short-circuited capacitor of tetragonal P4mm PbZr$_{0.5}$Ti$_{0.5}$O$_3$(001) with Ir-terminated IrAl(001) electrodes, 16 cation planes thick, ending in (Zr,Ti)O2 below and PbO above, ordered alloy, CsCl-type IrAl strained to fit the film, abrupt single-domain model by LDA on r²SCAN+rVV10 geometries (remark: not checked against measurements; the electrode is strained by up to 5.7%; sensitive to the k-mesh; carriers spilled into the film in r2SCAN+rVV10, so barriers and fields reflect a pinned band edge, not the interface; such voltages were far off in lab checks, mostly with the wrong sign) → V$_{bi}$ at D = 0 (top electron barrier minus bottom) 0.71 V
orthorhombic (Pca2_1) ZrO$_2$(001) ferroelectric capacitor with W(110) electrodes at zero bias, 8 cation planes thick, bcc W strained to fit the film, abrupt single-domain model, polarization counted from cubic fluorite, with 1 O removed for each outermost cation at its top interface by r²SCAN+rVV10 (remark: not checked against measurements; such voltages were far off in lab checks, mostly with the wrong sign) → V$_{bi}$ at D = 0 (top electron barrier minus bottom) -0.79 V
short-circuited TiN(111)/wz-Al$_{0.67}$Sc$_{0.33}$N(0001)/TiN(111) heterostructure with each electrode terminated by its Ti plane, 8 cation planes thick, ordered alloy with zigzag chains of the rarer cation, rock-salt TiN strained to fit the film, abrupt single-domain model, with 1/3 H added for each outermost cation at its top interface by PBEsol on r²SCAN+rVV10 geometries (remark: not checked against measurements; the electrode is strained by up to 5.6%; such voltages were far off in lab checks, mostly with the wrong sign) → V$_{bi}$ at D = 0 (top electron barrier minus bottom) -0.11 V
short-circuited Pt(001)/BaTiO$_3$(001)/Pt(001) capacitor with a tetragonal P4mm film, 17 cation planes thick, ending in BaO, fcc Pt strained to fit the film, abrupt single-domain model, with Pb in place of all the outermost cations at its top interface by TASK on r²SCAN+rVV10 geometries (remark: not checked against measurements; such voltages were far off in lab checks, mostly with the wrong sign) → V$_{bi}$ at D = 0 (top electron barrier minus bottom) -0.16 V
orthorhombic (Pca2_1) ZrO$_2$(111) ferroelectric capacitor with Ru(0001) electrodes at zero bias, 6 cation planes thick, hcp Ru strained to fit the film, abrupt single-domain model, polarization counted from cubic fluorite, with 1 O added for each outermost cation at its top interface by PBEsol on r²SCAN+rVV10 geometries (remark: not checked against measurements; such voltages were far off in lab checks, mostly with the wrong sign) → V$_{bi}$ at D = 0 (top electron barrier minus bottom) 0.43 V
shorted FeCAP made of (001)-oriented Pca21 Hf$_{0.5}$Zr$_{0.5}$O$_2$ and (111)-oriented, titanium-terminated TiN electrodes, 8 cation planes thick, ordered alloy, rock-salt TiN strained to fit the film, abrupt single-domain model, polarization counted from cubic fluorite, with Ti in place of all the outermost cations at its top interface by r²SCAN+rVV10 (remark: not checked against measurements; sensitive to spin; electrons in the film probably pin an interface's barrier; such voltages were far off in lab checks, mostly with the wrong sign) → V$_{bi}$ at D = 0 (top electron barrier minus bottom) 0.35 V
short-circuited Ru(0001)/wurtzite Al$_{0.67}$Sc$_{0.33}$N(0001)/Ru(0001) capacitor, 8 cation planes thick, ordered alloy with zigzag chains of the rarer cation, hcp Ru strained to fit the film, abrupt single-domain model, with 1/3 N removed for each outermost cation at its top interface by RPBE on r²SCAN+rVV10 geometries (remark: not checked against measurements; such voltages were far off in lab checks, mostly with the wrong sign) → V$_{bi}$ at D = 0 (top electron barrier minus bottom) -0.44 V
parallel-plate capacitor of wurtzite-type Al$_{0.67}$Sc$_{0.33}$N(0001) with both Mo(110) plates grounded, 8 cation planes thick, ordered alloy with zigzag chains of the rarer cation, bcc Mo strained to fit the film, single domain, with Ti in place of the metal of the electrode's first plane at its top interface by PBEsol on r²SCAN+rVV10 geometries (remark: not checked against measurements; an interface reacted; such voltages were far off in lab checks, mostly with the wrong sign) → V$_{bi}$ at D = 0 (top electron barrier minus bottom) -0.50 V
a shorted capacitor of polar (Pca21) Hf0.5Zr0.5O2 (001) between Si-ended CoSi2(001) electrodes, 8 cation planes thick, ordered alloy, fluorite-type CoSi2 strained to fit the film, abrupt single-domain model, polarization counted from cubic fluorite, with 1/2 F added for each outermost cation at its top interface by r²SCAN+rVV10 (remark: not checked against measurements; the electrode is strained by up to 5.1%; an electrode reconstructed; such voltages were far off in lab checks, mostly with the wrong sign) → V$_{bi}$ at D = 0 (top electron barrier minus bottom) -0.01 V
orthorhombic (Pca2_1) HfO$_2$(001) ferroelectric capacitor with W(110) electrodes at zero bias, 8 cation planes thick, bcc W strained to fit the film, abrupt single-domain model, polarization counted from cubic fluorite, with 1 O added for each outermost cation at its top interface by TASK on r²SCAN+rVV10 geometries (remark: not checked against measurements; such voltages were far off in lab checks, mostly with the wrong sign) → V$_{bi}$ at D = 0 (top electron barrier minus bottom) -0.04 V
MFM capacitor at 0 V (ferroelectric: Pca21 Hf$_{0.5}$Zr$_{0.5}$O$_2$ (111), both electrodes: Pt (111)), 6 cation planes thick, ordered alloy, fcc Pt strained to fit the film, abrupt single-domain model, polarization counted from cubic fluorite, with 1 O removed for each outermost cation at its top interface by PBEsol on r²SCAN+rVV10 geometries (remark: not checked against measurements; an electrode reconstructed; such voltages were far off in lab checks, mostly with the wrong sign) → V$_{bi}$ at D = 0 (top electron barrier minus bottom) -0.82 V
a shorted capacitor of polar (Pca21) Hf0.5Zr0.5O2 (111) between Rh(111) electrodes, 6 cation planes thick, ordered alloy, fcc Rh strained to fit the film, abrupt single-domain model, polarization counted from cubic fluorite, with 1/2 F added for each outermost cation at its top interface by r²SCAN+rVV10 (remark: not checked against measurements; rough, as the potential in the film isn't linear; such voltages were far off in lab checks, mostly with the wrong sign) → V$_{bi}$ at D = 0 (top electron barrier minus bottom) 0.06 V
short-circuited capacitor of tetragonal P4mm PbTiO$_3$(001) with Ru-terminated RuAl(001) electrodes, 16 cation planes thick, ending in TiO2 below and PbO above, CsCl-type RuAl strained to fit the film, abrupt single-domain model by PBEsol on r²SCAN+rVV10 geometries (remark: not checked against measurements; the electrode is strained by up to 8.0%; carriers spilled into the film in r2SCAN+rVV10, so barriers and fields reflect a pinned band edge, not the interface; such voltages were far off in lab checks, mostly with the wrong sign) → V$_{bi}$ at D = 0 (top electron barrier minus bottom) 0.18 V
a shorted capacitor of polar (Pca21) Hf0.5Zr0.5O2 (001) between Ta-ended TaN(111) electrodes, 8 cation planes thick, ordered alloy, rock-salt TaN strained to fit the film, abrupt single-domain model, polarization counted from cubic fluorite, with 1/2 O removed and 1/2 F added for each outermost cation at its top interface by TASK on r²SCAN+rVV10 geometries (remark: not checked against measurements; an electrode reconstructed; such voltages were far off in lab checks, mostly with the wrong sign) → V$_{bi}$ at D = 0 (top electron barrier minus bottom) 0.08 V
shorted capacitor of wurtzite Al0.67Sc0.33N (0001) on Pt(111) and under Nb-ended NbN(111), 8 cation planes thick, ordered alloy with zigzag chains of the rarer cation, fcc Pt and rock-salt NbN strained to fit the film, abrupt single-domain model by r²SCAN+rVV10 (remark: not checked against measurements; the top electrode is strained by up to 5.0%; a band edge is near the Fermi level in r2SCAN+rVV10, so carriers may spill into the film; such voltages were far off in lab checks, mostly with the wrong sign) → V$_{bi}$ at D = 0 (top electron barrier minus bottom) -1.21 V